Computed values

Within r2SCAN, the (010) facet of TiAl [Pmma] (9.7 Å film) is found to have a ⟨d$_{NN}$⟩ of 2.760 Å, a z$_{max}$ − z$_{min}$ of the slab's atomic positions of 7.704 Å and a shortest interatomic contact of 2.739 Å.